Calculated properties

formula & functional & remark & density [g/cm³] & mean coordination & mean bond length [Å] & formation energy [eV/atom] \\
\hline
a-Ca$_{70}$Ti$_{20}$La$_{10}$ & DFT (r2SCAN) & a learned potential made the glass & 2.272 & 12.3 & 3.733 & 0.190 \\
a-Ta$_{34}$Cu$_{26}$Hf$_{24}$Ti$_{16}$ (at.%) & DFT (r2SCAN) & a learned potential made the glass & 12.27 & 12.4 & 2.915 & 0.0990 \\